Crystal & Symmetry & Theory & Result & experiment \\
\hline
Rh3Pt5 & I4/mmm & PET-OMAD-S (machine-learned potential) & shear modulus (Hill average) 105.6 GPa; Young's modulus (Hill average) 279.9 GPa; elastic constant C11 423.1 GPa; elastic constant C12 166.5 GPa; elastic constant C13 213.3 GPa; elastic constant C33 374.4 GPa & - \\
tetragonal SrAu$_2$ZnGa intermetallic & I$\bar{4}$m2 & PET-OMat-S (machine-learned potential) & shear modulus (Hill average) 11.88 GPa; Young's modulus (Hill average) 33.49 GPa; elastic constant C11 72.05 GPa; elastic constant C12 51.62 GPa; elastic constant C13 58.02 GPa; elastic constant C33 76.41 GPa & - \\
ScBi3S6 & P21/m & PET-OMAD-S+D3(BJ) (machine-learned potential) & shear modulus (Hill average) 14.56 GPa; Young's modulus (Hill average) 40.35 GPa; Poisson's ratio (Hill average) 0.386; longitudinal speed of sound in a polycrystal 3.498 km/s; transverse speed of sound in a polycrystal 1.508 km/s; elastic Debye temperature 179.9 K & - \\
Y3GeC & Cmcm & PET-MAD-S 1.6 (machine-learned potential) & shear modulus (Hill average) 41.93 GPa; Young's modulus (Hill average) 104.9 GPa; Poisson's ratio (Hill average) 0.251; longitudinal speed of sound in a polycrystal 4.917 km/s; transverse speed of sound in a polycrystal 2.833 km/s; elastic Debye temperature 332.6 K & - \\
trigonal titanium vanadium molybdenum nitride (TiVMo$_2$N$_4$) & P3m1 & MACE-MPA-0 (machine-learned potential) & shear modulus (Hill average) 175.1 GPa; Young's modulus (Hill average) 453.7 GPa; elastic constant C11 582.4 GPa; elastic constant C12 234.8 GPa; elastic constant C13 240.1 GPa; elastic constant C33 749.8 GPa & - \\
tetragonal ordered Cs$_{0.5}$Rb$_{0.5}$K$_2$OCl & P4/m & MACE-MPA-0+D3(BJ) (machine-learned potential) & shear modulus (Hill average) 12.39 GPa; Young's modulus (Hill average) 31.82 GPa; highest zone-centre vibration of the computed cell 289.6 cm⁻¹; Poisson's ratio (Hill average) 0.284; longitudinal speed of sound in a polycrystal 3.849 km/s; transverse speed of sound in a polycrystal 2.115 km/s & - \\
rhombohedral BaTiO$_3$ & - & N12 & shear modulus (Hill average) 49.28 GPa; Young's modulus (Hill average) 128.6 GPa; elastic constant C11 249.5 GPa; elastic constant C12 70.26 GPa; elastic constant C13 31.13 GPa; elastic constant C33 229.6 GPa & BaTiO3 (P4mm): shear modulus = 37 GPa (298 K), Young's modulus = 110 GPa (ceramic, poled) \\
trigonal AuCu$_2$InSn$_4$ intermetallic & P$\bar{3}$m1 & PET-OMAD-S (machine-learned potential) & shear modulus (Hill average) 21.58 GPa; Young's modulus (Hill average) 58.52 GPa; elastic constant C11 94.01 GPa; elastic constant C12 53.44 GPa; elastic constant C13 53.77 GPa; elastic constant C33 98.53 GPa & - \\